Simulation summary

According to DFT-r2SCAN, V15Rh in No. 221 has a partial DOS of V 3d states at E_F per eV and V atom of 1.24 and a partial DOS of Rh 4d states at E_F per eV and Rh atom of 0.29.
At the DFT-r2SCAN level, La7Co2Zn2 in No. 65 shows a volume per atom of 29 Å³ per atom.
At the DFT-r2SCAN level, MgPdPtIn in No. 216 shows a ⟨q_Bader⟩(Mg) of 1.63 e, a ⟨q_Bader⟩(Pd) of -0.79 e, a ⟨q_Bader⟩(Pt) of -1.50 e and a ⟨q_Bader⟩(In) of 0.67 e.
At the r2SCAN+rVV10 shifted to the HSE06 gap level, C38H8F20Mo2N2O8 in No. 2 shows a computed onset–gap separation (E_onset − E_gap) of 0.03 eV, an absorption threshold for vertical transitions at α = 10 μm⁻¹ of 2.29 eV, a direct optical absorption coefficient α at λ = 589 nm of 0.00 per μm and an ideal PCE at 0.5 μm absorber thickness (direct transitions only) of 16.4 %.
According to DFT-r2SCAN, FeInUS3 in No. 63 has a volume per atom of 24 Å³ per atom.
At the r2SCAN with spin–orbit coupling level, CrRu5Si4 in P4/mmm shows an anisotropy constant K of 0.29 MJ/m³ and an E_MAE of 0.23 meV per magnetic atom.
According to r2SCAN+rVV10, Hg2As3Br in C2/c has a single-crystal elastic constant C44 of 20.5 GPa, a single-crystal elastic constant C55 of 22.1 GPa, a single-crystal elastic constant C66 of 38.1 GPa, a single-crystal elastic constant C15 of -14.9 GPa, a single-crystal elastic constant C25 of -7.7 GPa and a single-crystal elastic constant C35 of -1.0 GPa.
At the DFT-r2SCAN level, Cr2Rh3 in No. 139 shows a bulk modulus B of 201 GPa.
According to DFT-r2SCAN, ScMg2Pd2Zn in No. 26 has a σ_abs/V for a small spherical nanoparticle in water at λ = 400–700 nm of 22 μm²/μm³ and a σ_abs/V for a small spherical nanoparticle in water at λ = 700–1350 nm of 4.3 μm²/μm³.
At the DFT-r2SCAN level, Cr3Rh4 in No. 12 shows a volume per atom of 14 Å³ per atom.
At the r2SCAN shifted to the HSE06 gap with spin–orbit coupling level, tungsten tetrabromide oxide in No. 87 shows a long-wavelength refractive index of 2.84, a high-frequency dielectric constant of 8.08, an optical constant n at 589 nm of 3.86, a Δn (long-wavelength limit) of 0.281, an optical birefringence at 589 nm of 0.693 and an absorption threshold for vertical transitions at α = 1 μm⁻¹ of 1.48 eV.
According to DFT-r2SCAN, Ca2Cu3AgSb4 in P-4m2 has an average interband dielectric loss factor ε″ over the 800–2500 nm band of 13.
At the DFT-r2SCAN level, BaZn2GeSi in I4mm (remark: metallic, and in good metals electrons carry most of the heat) shows an electronic thermal conductivity at 300 K from the Wiedemann–Franz law (PBEsol) of 26 W/mK, a ratio of bulk modulus to shear modulus of 1.40, a compressional wave velocity of 4.61 km s⁻¹, a transverse sound velocity of 2.79 km s⁻¹, a Debye-averaged speed of sound of 3.08 km s⁻¹, a Debye temperature θ_D of 333 K and a minimum lattice contribution to the thermal conductivity of 0.74 W/mK.
According to r2SCAN shifted to the HSE06 gap, MgInGaF6 in No. 149 has a long-wavelength refractive index of 1.57, a high-frequency dielectric constant of 2.47, an optical constant n at 589 nm of 1.60, a Δn (long-wavelength limit) of 0.014, an optical birefringence at 589 nm of 0.020 and an Abbe's number of 25.
According to r2SCAN+rVV10, PaHIBr in R3m has a distance between the nearest protactinium and hydrogen atoms of 2.26 Å, a distance between the nearest protactinium and bromine atoms of 3.04 Å and a distance between the nearest hydrogen and iodine atoms of 3.18 Å.
At the DFT-r2SCAN level, Mg2CoRhAs2 in Ibam shows a magnitude of the As quadrupole coupling constant of 68.1 MHz and a highest As NQR frequency of 34.3 MHz.